First-principles data

Calculations on Cl on C's site next to Si on C's site in 4H-SiC (P63mc) (4H polytype, charge +2, spin 1/2, on the hexagonal site of C and the quasi-cubic site of C, about Cs symmetry, nucleus: Si with 3 C at 1.84 Å, 1 Cl at 2.54 Å and 3 Si at 2.62 to 2.64 Å, with the most spin) with HSE06 hybrid DFT (remark: the isotropic part lacks core polarization) yield a principal ²⁹Si hyperfine value (smallest in size) of -96.8 MHz, a principal ²⁹Si hyperfine value (middle in size) of -96.8 MHz and a principal ²⁹Si hyperfine value (largest in size) of -242 MHz.